Task: estimate the r2SCAN result for O$_6$PbTaTlZr (R3m, #160).
Answer: mass per unit volume 9.23 g/cc, signed distance to the hull of all other phases (positive above) 46 meV/atom and cohesive energy per atom 6.13 eV/atom

Q: What does r2SCAN give for AlLiN$_8$Si$_3$W$_2$ (Cm, #8)?
A: The mass per unit volume is 6.32 g/cc, the signed distance to the hull of all other phases (positive above) is 36 meV/atom and the cohesive energy per atom is 6.03 eV/atom.

Q: What does r2SCAN give for BaBi$_8$O (P$\bar{3}$m1, #164)?
A: The mass per unit volume is 8.65 g/cc, the signed distance to the hull of all other phases (positive above) is 35 meV/atom, the cohesive energy per atom is 2.83 eV/atom and the density of states at the Fermi energy is 0.126 per eV per atom.

Q: What does r2SCAN give for Tl2In2Ga2Te9 (P-4)?
A: The mass per unit volume is 6.27 g/cc, the signed distance to the hull of all other phases (positive above) is 32 meV/atom and the cohesive energy per atom is 2.70 eV/atom.

Q: What does r2SCAN+rVV10 give for As$_2$GaIn$_2$LiSe$_2$ (P$\bar{4}$m2, #115)?
A: The mass per unit volume is 5.00 g/cc, the signed distance to the hull of all other phases (positive above) is 15 meV/atom and the cohesive energy per atom is 3.38 eV/atom.

Task: estimate the r2SCAN result for O$_6$SnTeZn (P4$_2$nm, #102).
Answer: mass per unit volume 6.59 g/cc, signed distance to the hull of all other phases (positive above) -22 meV/atom and cohesive energy per atom 4.15 eV/atom

Q: What does r2SCAN+rVV10 give for Er$_2$GaSi (Pmc2$_1$, #26)?
A: The mass per unit volume is 8.31 g/cc, the signed distance to the hull of all other phases (positive above) is 6 meV/atom and the density of states at the Fermi energy is 0.58 per eV per atom.

Q: What does r2SCAN+U give for Cu$_2$NiO$_4$Ti (Pbcm, #57)?
A: The mass per unit volume is 5.52 g/cc and the signed distance to the hull of all other phases (positive above) is 5 meV/atom.
When Cu2NiO4Ti (CuFeO2 type, R-3m) is measured, the density is 5.48 g/cm³ (X-ray density).

Task: estimate the r2SCAN result for BiILa$_4$O$_4$ (C2/m, #12).
Answer: mass per unit volume 6.85 g/cc, signed distance to the hull of all other phases (positive above) 13 meV/atom and cohesive energy per atom 6.15 eV/atom

Q: What does r2SCAN+rVV10 give for AsFeSe (P2$_1$/c, #14)?
A: The mass per unit volume is 7.42 g/cc, the signed distance to the hull of all other phases (positive above) is -3 meV/atom and the cohesive energy per atom is 3.84 eV/atom.
Experiment gives it a density of 7.24 g/cm³ (arsenopyrite type, 298 K, X-ray density).

Task: estimate the r2SCAN+rVV10 result for A7 P.
Answer: mass per unit volume 3.26 g/cc, signed distance to the hull of all other phases (positive above) 59 meV/atom, cohesive energy per atom 3.49 eV/atom and density of states at the Fermi energy 0.13 per eV per atom
Experimentally, P (P4 molecular solid) has a density of 1.82 g/cm³ (298 K). Experimentally, P (phase not stated) has a cohesive energy of 314.6 kJ/mol (atomisation enthalpy at 298 K).

Task: estimate the r2SCAN result for ScMgAg2 (Fm-3m).
Answer: mass per unit volume 6.27 g/cc, signed distance to the hull of all other phases (positive above) -23 meV/atom, cohesive energy per atom 3.13 eV/atom and density of states at the Fermi energy 0.59 per eV per atom